amorphous-phase InGaZnO₄, Ga atom (bonded to 4 O at 1.81 to 1.88 Å), melt-quench model no. 7, without defects / r2SCAN with semicore states (remark: such values missed their lab check; a learned potential made the glass) / quadrupole interaction constant C_Q of the ⁷¹Ga nucleus: 9.9 MHz